First-principles data

Calculations on an In atom (neighbours O at 2.05, 2.14, 2.19 and 2.30 Å; nearest metal Zn at 3.01 Å; 2.12 Å from the defect) with the most spin in its sphere at an O vacancy (charge +1; the missing O was bonded to 4 In; nearest metals In at 2.1 Å, In at 2.2 Å, In at 2.5 Å, In at 2.6 Å and In at 3.6 Å) in a-InGaZnO (In:Ga:Zn = 3:1:1) with HSE06 on r2SCAN geometries (remark: a learned potential made the glass; the structure isn't a minimum in HSE06; this form is never the stable one in HSE06) yield an integrated s spin density within the atom's PAW sphere of 0.079 electrons, an atomic p spin population (PAW sphere) of 0.066 electrons and an on-site d spin population (PAW sphere) of 0.011 electrons. Calculations on a Zn atom (neighbours O at 1.96, 2.01, 2.04 and 2.21 Å; H at 1.66 Å; nearest metal Ga at 2.91 Å; 1.66 Å from the defect) at interstitial H (charge 0; as H on metal; nearest metals Zn at 1.7 Å, Ga at 2.4 Å, In at 2.7 Å, Zn at 2.8 Å and Ga at 2.9 Å) in amorphous InGaZnO4 with DFT (r2SCAN) (remark: a learned potential made the glass; the structure isn't a minimum in HSE06; this form is never the stable one in HSE06) yield an integrated s spin density within the atom's PAW sphere of 0.003 electrons, an atomic p spin population (PAW sphere) of 0.015 electrons and an on-site d spin population (PAW sphere) of 0.084 electrons. Calculations on an O atom (neighbours Ga at 1.86 Å (which has 5 O), Ga at 1.89 Å (4 O), Zn at 2.02 Å (4 O); 2.46 Å from the defect) at interstitial H (charge 0; as H on metal; nearest metals Zn at 1.8 Å, Ga at 2.4 Å, Ga at 2.6 Å, Ga at 3.1 Å and Ga at 3.3 Å) in amorphous In-Ga-Zn oxide (In:Ga:Zn = 1:3:2) with LAK on r2SCAN geometries (remark: a learned potential made the glass; this form is never the stable one in HSE06) yield an integrated s spin density within the atom's PAW sphere of 0.004 electrons and an atomic p spin population (PAW sphere) of 0.048 electrons. With DFT (r2SCAN), we obtain for a Ga atom (neighbours O at 1.83, 1.84 and 1.88 Å; nearest metal Zn at 2.92 Å; 1.84 Å from the defect) with the most spin in its sphere at an O vacancy (charge +1; the missing O was bonded to 1 In, 1 Ga and 2 Zn; nearest metals Ga at 1.8 Å, In at 2.0 Å, Zn at 2.1 Å, Zn at 2.1 Å and Zn at 3.5 Å) in a-InGaZnO (In:Ga:Zn = 1:3:6) (remark: a learned potential made the glass; this form is never the stable one in HSE06) an integrated s spin density within the atom's PAW sphere of 0.094 electrons, an atomic p spin population (PAW sphere) of 0.094 electrons and an on-site d spin population (PAW sphere) of 0.009 electrons. Calculations on a Zn atom (neighbours O at 1.91, 1.94, 1.97 and 2.02 Å; nearest metal Ga at 2.97 Å; 4.32 Å from the defect) at an O vacancy (charge +1; the missing O was bonded to 2 Ga and 1 Zn; nearest metals Ga at 1.8 Å, Zn at 2.4 Å, Ga at 3.0 Å, Ga at 3.1 Å and Ga at 3.2 Å) in amorphous Ga-Zn mixed oxide with a molar Ga-to-Zn ratio of 2:1 with HSE06 on r2SCAN geometries (remark: a learned potential made the glass; this form is never the stable one in HSE06) yield an integrated s spin density within the atom's PAW sphere of 0.002 electrons, an atomic p spin population (PAW sphere) of 0.002 electrons and an on-site d spin population (PAW sphere) of 0.001 electrons. With DFT (r2SCAN), we obtain for an O atom (neighbours Ga at 1.81 Å (which has 4 O), Zn at 1.95 Å (4 O), In at 2.06 Å (4 O); 2.77 Å from the defect) at an O vacancy holding one H (charge 0; as H on metal; the missing O was bonded to 2 Ga and 1 Zn; nearest metals In at 1.9 Å, Zn at 2.2 Å, Ga at 2.7 Å, In at 3.0 Å and Ga at 3.1 Å) in a-InGaZnO (In:Ga:Zn = 1:1:2) (remark: a learned potential made the glass; it may ionize in a larger cell; this form is never the stable one in HSE06) an integrated s spin density within the atom's PAW sphere of 0.008 electrons and an atomic p spin population (PAW sphere) of 0.069 electrons. Calculations on a Ga atom (neighbours O at 1.83, 1.85 and 1.88 Å; nearest metal Zn at 2.83 Å; 1.68 Å from the defect) with the most spin in its sphere at an O vacancy (charge +1; the missing O was bonded to 1 In, 1 Ga and 1 Zn; nearest metals Ga at 1.7 Å, Zn at 2.0 Å, In at 2.1 Å, In at 3.3 Å and Zn at 3.4 Å) in a-InGaZnO (In:Ga:Zn = 2:1:2) with HSE06 on r2SCAN geometries (remark: a learned potential made the glass; the structure isn't a minimum in HSE06; this form is never the stable one in HSE06) yield an integrated s spin density within the atom's PAW sphere of 0.062 electrons, an atomic p spin population (PAW sphere) of 0.086 electrons and an on-site d spin population (PAW sphere) of 0.009 electrons. Calculations on a Ga atom (neighbours O at 1.85, 1.85, 1.93 and 1.96 Å; nearest metal In at 3.05 Å; 1.97 Å from the defect) at an O vacancy holding one H (charge 0; as H on metal; the missing O was bonded to 1 In and 2 Ga; nearest metals In at 1.6 Å, Ga at 2.0 Å, Ga at 2.7 Å, Ga at 3.5 Å and In at 3.7 Å) in amorphous In-Ga mixed oxide with a molar In-to-Ga ratio of 1:1 with DFT (r2SCAN) (remark: a learned potential made the glass; this form is never the stable one in HSE06) yield an integrated s spin density within the atom's PAW sphere of 0.006 electrons, an atomic p spin population (PAW sphere) of 0.019 electrons and an on-site d spin population (PAW sphere) of 0.012 electrons. Calculations on a Zn atom (neighbours O at 1.94, 1.99, 2.07 and 2.21 Å; H at 1.78 Å; nearest metal In at 3.05 Å; 1.78 Å from the defect) at interstitial H (charge 0; as H on metal; nearest metals Zn at 1.7 Å, Zn at 1.8 Å, In at 2.4 Å, Zn at 3.2 Å and In at 3.3 Å) in amorphous In-Zn mixed oxide with a molar In-to-Zn ratio of 1:1 with HSE06 on r2SCAN geometries (remark: a learned potential made the glass; the structure isn't a minimum in HSE06; this form is never the stable one in HSE06) yield an integrated s spin density within the atom's PAW sphere of -0.012 electrons, an atomic p spin population (PAW sphere) of 0.009 electrons and an on-site d spin population (PAW sphere) of 0.052 electrons. With HSE06 on r2SCAN geometries, we obtain for a Zn atom (neighbours O at 1.92, 2.01 and 2.03 Å; H at 1.61 Å; nearest metal Zn at 2.78 Å; 1.61 Å from the defect) at an O vacancy holding one H (charge 0; as H on metal; the missing O was bonded to 1 Ga and 3 Zn; nearest metals Ga at 2.0 Å, Zn at 2.0 Å, Zn at 2.3 Å, Zn at 2.6 Å and Ga at 3.5 Å) in amorphous Ga-Zn mixed oxide with a molar Ga-to-Zn ratio of 1:2 (remark: a learned potential made the glass; this form is never the stable one in HSE06) an integrated s spin density within the atom's PAW sphere of 0.006 electrons, an atomic p spin population (PAW sphere) of 0.006 electrons and an on-site d spin population (PAW sphere) of 0.002 electrons. Calculations on an O atom (neighbours Ga at 1.89 Å (which has 4 O), In at 2.20 Å (5 O), In at 2.27 Å (6 O), In at 2.34 Å (6 O); 3.32 Å from the defect) at an O vacancy holding one H (charge 0; as H on metal; the missing O was bonded to 1 In and 2 Ga; nearest metals Ga at 1.9 Å, In at 2.1 Å, Ga at 2.1 Å, Ga at 3.1 Å and Ga at 3.6 Å) in amorphous In-Ga mixed oxide with a molar In-to-Ga ratio of 1:5 with HSE06 on r2SCAN geometries (remark: a learned potential made the glass; this form is never the stable one in HSE06) yield an integrated s spin density within the atom's PAW sphere of 0.007 electrons and an atomic p spin population (PAW sphere) of 0.043 electrons. With HSE06 on r2SCAN geometries, we obtain for an In atom (neighbours O at 2.09, 2.10, 2.16, 2.17 and 2.18 Å; H at 2.03 Å; nearest metal Zn at 2.99 Å; 2.03 Å from the defect) at an O vacancy holding two H (charge +1; as two H on metals; the missing O was bonded to 2 In and 2 Zn; nearest metals Zn at 1.8 Å, Zn at 2.4 Å, In at 2.5 Å, In at 2.6 Å and Zn at 2.7 Å) in amorphous In-Zn mixed oxide with a molar In-to-Zn ratio of 1:3 (remark: a learned potential made the glass; the structure isn't a minimum in HSE06; this form is never the stable one in HSE06) an integrated s spin density within the atom's PAW sphere of -0.005 electrons, an atomic p spin population (PAW sphere) of 0.009 electrons and an on-site d spin population (PAW sphere) of 0.019 electrons. With DFT (r2SCAN), we obtain for a Ga atom (neighbours O at 1.82, 1.83, 1.92 and 1.92 Å; nearest metal Zn at 2.84 Å; 7.72 Å from the defect) at an O vacancy holding one H (charge 0; as H on metal; the missing O was bonded to 2 Ga and 2 Zn; nearest metals Zn at 1.9 Å, Zn at 2.0 Å, Ga at 2.4 Å, Ga at 2.4 Å and Zn at 3.1 Å) in amorphous Ga-Zn mixed oxide with a molar Ga-to-Zn ratio of 1:1 (remark: a learned potential made the glass; this form is never the stable one in HSE06) an integrated s spin density within the atom's PAW sphere of 0.003 electrons, an atomic p spin population (PAW sphere) of 0.002 electrons and an on-site d spin population (PAW sphere) of 0.000 electrons. Calculations on an In atom (neighbours O at 2.07, 2.08, 2.11, 2.16 and 2.16 Å; nearest metal Zn at 3.03 Å; 4.54 Å from the defect) at interstitial H (charge 0; as H on metal; nearest metals Zn at 1.7 Å, Zn at 1.8 Å, Zn at 2.9 Å, In at 3.1 Å and Zn at 3.2 Å) in amorphous In-Zn mixed oxide with a molar In-to-Zn ratio of 1:2 with LAK on r2SCAN geometries (remark: a learned potential made the glass; this form is never the stable one in HSE06) yield an integrated s spin density within the atom's PAW sphere of -0.001 electrons, an atomic p spin population (PAW sphere) of 0.000 electrons and an on-site d spin population (PAW sphere) of 0.002 electrons.